First-principles data

r²SCAN+rVV10 predicts that Ga(OCN)3 (space group Cm) has a formation energy per atom of -0.57 eV atom⁻¹.
DFT-PBE predicts that Br2Eu3O3 (space group P4/nmm, No. 129) has a formation energy per atom of -2.65 eV atom⁻¹.
DFT-r2SCAN gives CsP2Re2 (space group I4/mmm, No. 139) a formation energy per atom of -0.34 eV atom⁻¹.
DFT-r2SCAN gives silver aluminum sulfide (AgAlS2) (space group P3m1, No. 156) a formation energy per atom of -0.84 eV atom⁻¹.
DFT-PBE predicts that FeTeZr (space group F-43m, No. 216) has a formation energy per atom of -0.54 eV atom⁻¹.
r²SCAN+U+rVV10 gives manganese(II) iodide (MnI2) (space group Ibam, No. 72) a formation energy per atom of -0.78 eV atom⁻¹. Experiment gives MnI2 (P-3m1) a formation enthalpy of -59.3 kcal/mol (298 K).
r²SCAN+rVV10 predicts that Ag2GeRb2Se4 (space group Ibam, No. 72) has a formation energy per atom of -0.73 eV atom⁻¹.
DFT-r2SCAN predicts that Sc6Sn2As (space group P-62m) has a formation energy per atom of -0.79 eV atom⁻¹.